First-principles data

When C₁₂H₉NOS₂ (P2₁/c, no. 14) (2 GPa) is calculated with LDA (remark: doubtful: the cell isn't fully relaxed), the hole eff. mass (directional harmonic avg.) is 1.313 m_0.
We ran r²SCAN on Ca4Mg2As2BiSb (Cm) (+1% uniaxial strain along [001], other dimensions held) and found that its average distance from each atom to its closest neighbor is 2.836 Å, its min. Bi–1NN distance is 2.960 Å and its longest Bi–neighbour distance in the first coordination sphere is 3.313 Å.
We ran LAK on a sheet of CrOCl (+0.5% uniaxial strain in its plane, at right angles to a shortest lattice vector) and found that its ionisation energy is 6.79 eV.
When Cd₃Zn₂Se₃TeS (Cm, no. 8) is calculated with r²SCAN, the volume is 26.6 Å³/atom.
We ran HSE12s on SnSiO4 (Pmma) (remark: doubtful: it includes the strain energy of another functional's geometry) and found that its energy relative to the F4̄3m ordering is 35.75 meV atom⁻¹.
We ran PBEsol on ordered Cd₀.₇₅Zn₀.₂₅Te (P4̄3m, no. 215) and found that its me* is 0.06 m_0.
We ran LDA on Al8Ge (I4/mmm) (remark: without LO-TO splitting) and found that its top zone-centre optical mode is 283 cm⁻¹.
When Mn₅Ta (P6̄2m, no. 189) is calculated with SevenNet-0 (machine-learned potential), the B0 is 250 GPa.
We ran HSE03 on UCu2P2O10 (C2/m) (+3% biaxial strain in the (010) plane, other dimensions held) and found that its theoretical energy gap is 3.38 eV.
We ran HSE06+D3 on ordered Hf₀.₂₅Zr₀.₇₅Se₃ (Cm, no. 8) (under uniaxial strain of +3% in the [010] direction) and found that its theoretical lowest direct bandgap is 1.616 eV, its strain-induced change in total energy is 7.940 meV atom⁻¹ and its longitudinal stress in uniaxial tension (+) or compression (−) is 3.467 GPa.
When InGa₄AlP₆ (Pmm2, no. 25) is calculated with r²SCAN, the energy at which optical absorption first reaches 10 per micrometre is 2.867 eV, the reflectance at 589 nm is 30.21 %, the n(589 nm) is 3.440, the k (589 nm) is 0.019, the n(193 nm) is 1.724 and the k (193 nm) is 2.981.
When MnPt₃Pd (Imm2, no. 44) is calculated with MACE-MPA-0 (machine-learned potential) (remark: not the ground state), the lowest q = 0 optical phonon frequency ν_opt (minus sign if imaginary) is 65.35 cm⁻¹.
We ran TASK on ErSnO (P4/nmm) and found that its mean density of states in a window of roughly ±0.2 eV centred on EF is 1.839 states/eV per atom, its spin polarization P close to the Fermi level is -85.83 % and its largest on-site spin moment is 2.706 μB.
When CoAu2Cu3Sn6 (P3m1) is calculated with PBEsol, the mean density of states in a window of roughly ±0.4 eV centred on EF is 0.437 states/eV per atom.
We ran LDA on Mo₃Cd (Pm3̄n, no. 223) and found that its mean density of states in a window of roughly ±0.2 eV centred on EF is 0.595 states/eV per atom.
When CaIr5 (P6/mmm) (on the lattice of CaCo5) is calculated with PBEsol+SOC, the mean density of states in a window of roughly ±0.2 eV centred on EF is 0.942 states/eV per atom.